TiO2 (anatase, 8 f.u.) with Ti partially replaced by 2 Ga and 2 Sb (most stable of the configurations tested, unstressed, P2 space group, axes in the ideal anatase setting with a ≤ b) was studied in PBEsol (remark: the same calculation in PBEsol on the r2SCAN+rVV10 structure missed its lab check), where its optical permittivity along a equals 5.13, its optical permittivity along b equals 5.13 and its optical permittivity along c equals 5.18. The reaction O-H* + Ge2H6 → O-GeH3* + GeH4 on a-SiO2 slab with 4.1 surface OH per nm² (supercell area of 1.45 nm²) was studied in r2SCAN+rVV10 (remark: not checked against measurements; one patch of a glass that a learned potential made; the slab has a lower form), where its reaction energy (from the separated reactants to the adsorbed products) equals -0.42 eV, its reaction energy (from the separated reactants to the separated products) equals -0.10 eV and its desorption energy of the gaseous product equals 0.32 eV. Within RPBE//rev-vdW-DF2, CHCHCH(a) → C2H2(a) + CH(a), RhAl(110), Al/Rh termination (remark: not checked against measurements) is found to have a reaction energy (each species adsorbed separately) of 0.21 eV. Mg solutes at the symmetric Σ11 (113)[1-10] tilt boundary in fcc Ir (solute in place of Ir, solute density per area 8.16 nm⁻²) was studied in r2SCAN + Landauer transport (remark: this method missed its lab check on pure metals' clean boundaries; may not be converged), where its specific resistance added to the clean boundary's equals 0.655 fΩ m², its specific resistance equals 0.939 fΩ m², its mean electron reflection probability equals 65.7 % and its Landauer conductance per area equals 0.6991 ×10¹⁵ S/m². a parallel bilayer of CdBr2 on InSe midway between AbbA BcA and AbbA CaB stacking (atomic planes listed from the bottom, A/B/C for anions, layers strained to share one in-plane unit cell) was studied in rev-vdW-DF2 (remark: not checked against measurements), where its electrostatic potential step (vacuum above minus below) equals 57.3 mV. Within RPBE, a single bismuth atom on the (110) face of tungsten (prior to any reaction with the substrate) (remark: the same calculation in r2SCAN+rVV10 missed its lab check) is found to have a binding energy against the free atom (positive if bound) of 3.77 eV. Within r2SCAN+rVV10//rev-vdW-DF2, HCl on the mixed nickel/silicon-terminated NiSi (111) surface (remark: the same calculation in rev-vdW-DF2 missed its lab check) is found to have an adsorption energy (negative if bound) of -0.29 eV. Within HSE06, substitutional F_O in the a-Al2O3-based stack between TaN(001) electrodes, O excess 4.8 nm⁻² (at interface 1, 2.1 Å away from the last atomic plane of the electrode, bonded to 2×Al and 1×Ta, 8.0×10¹³ cm⁻²) (remark: one site in one model) is found to have a number of Bader electrons that the electrode gains from the defect of 0.43 and a Bader charge of the F atom of -0.89 e. An In atom (neighbours O at 2.13, 2.15, 2.16, 2.17, 2.21 and 2.56 Å; nearest metal Ga at 3.03 Å; 4.56 Å from the defect) at an O vacancy (charge +1; the missing O was bonded to 1 In, 1 Ga and 1 Zn; nearest metals Ga at 1.6 Å, In at 2.3 Å, Zn at 2.6 Å, Ga at 3.4 Å and Zn at 3.5 Å) in amorphous InGaZnO_x (In/Ga/Zn molar ratio 2/1/1) was studied in r2SCAN (remark: not checked against measurements; a learned potential made the glass; this method's Ga and In couplings were 30 to 70% too small in two measured radicals; the isotropic part lacks core polarization; this form is never the stable one in HSE06), where its isotropic ¹¹⁵In hyperfine coupling equals 48.3 MHz, its principal ¹¹⁵In hyperfine value (smallest in size) equals 46.8 MHz, its principal ¹¹⁵In hyperfine value (middle in size) equals 47.2 MHz and its principal ¹¹⁵In hyperfine value (largest in size) equals 50.9 MHz. One Kr atom in organosilicate glass (SiCOH) with 25% of its bridges as Si-CH2-Si (Si32C16O48H32 model) (lowest-energy site in one cell, centered 2.96 Å from the nearest atom of the pristine glass, shortest contact Kr–H 3.00 Å) was studied in r2SCAN+rVV10 (remark: not checked against measurements; the glass is a bond-switching model), where its solution energy (from the free gas, negative if bound) equals -0.26 eV and its zero-point correction to the solution energy equals 0.00 eV. Within B2GP-PLYP-D3(BJ)//ωB97X-D3(BJ), the gas-phase dissociative ionization e⁻ + BuPO3H2 → CH2CH2P(O)(OH)2⁺ (rearranged) + C2H5 + 2 e⁻ (parent molecule: butylphosphonic acid) (remark: not checked against measurements) is found to have a thermochemical threshold energy at 0 K of 11.26 eV. Within r2SCAN+rVV10, a Cl atom (bonded to Ti of the surface) of reacted HCl (split into Cl (on Ti) and H (on Ti)) on TiN(100) (clean surface) (areal coverage of 0.86 per square nanometer) (remark: other products may be lower) is found to have a bond length Cl-Ti (to the surface) of 2.33 Å and a height above the adsorbate-free surface's top heavy atom of 2.4 Å. The etch reaction HfO2(s) + 4 Htfac(g) → Hf(tfac)4(g) + 2 H2O(g) (tfac = trifluoroacetylacetonate) of HfO2 bulk phase [P21/c] was studied in HSE06-D3(BJ)//r2SCAN+rVV10 (remark: only r2SCAN+rVV10 has a lab check's verdict), where its overall reaction energy per atom removed equals 0.04 eV. A surface O atom (bonded to Hf, and to Ta of the adsorbate; 0.1 Å above the adsorbate-free surface's top heavy atom) beside reacted Ta(NMe2)5 (turned into C10H31N5Ta (with H from the slab, on Hf and O)) on hydroxylated (-111) face of monoclinic-phase HfO2 bearing 2.3 terminal and 2.3 bridging OH groups per square nanometer (areal coverage of 0.76 per square nanometer) was studied in r2SCAN ΔSCF on r2SCAN+rVV10 geometries (remark: its lab check passed, but had no case like this; other products may be lower), where its core-level O 1s binding energy (from the vacuum level of the adsorbate-free surface, calibrated to one measured line) equals 534.42 eV, its core-level O 1s binding-energy shift (relative to the substrate's own line) equals -0.79 eV, its initial-state part of the O 1s shift (relative to the substrate's own line) equals -0.62 eV and its final-state (screening) part of the O 1s shift (relative to the substrate's own line) equals -0.17 eV. Within HISS, an N vacancy near the interface of a SiO2 layer on top of Si3N4 (3-coordinated site (all Si) in amorphous Si3N4, 3.6 Å away from interface 2) (remark: one site in one model; shallow levels aren't counted) is found to have a stable charge with the Fermi level at the VBM of amorphous Si3N4 of 1 e and a stable charge with the Fermi level at the CBM of amorphous Si3N4 of -2 e. Within HSE06, a regular Si-O bond near the interface of orthorhombic Hf0.5Zr0.5O2(100) on amorphous SiO2 (0.6 Å into the amorphous SiO2 from interface 1, total charge 0, reaction: among the atoms of Si-O + HF, a step that breaks Hf-O, Hf-O, Si-O, Si-F and O-H and forms Hf-O, Hf-O, Si-F, Si-O and O-H) (remark: one path at one site in one model; a more direct path may be much lower; may include a change elsewhere in the stack; more than one step, with one saddle converged; not checked against measurements) is found to have a forward barrier of 2.12 eV and a reverse barrier of 0.18 eV.